* 2H-TaS2 (P63/mmc): PBE+D3(BJ) length of lattice vector a 3.301 Å, lattice parameter c 11.71 Å, calculated density 7.364 g/cc, mean nearest-neighbor separation 2.468 Å, average layer spacing d$_{avg}$ 5.858 Å; vs measured: a = 3.34 Å (2H), density = 6.86 g/cm³ (hexagonal)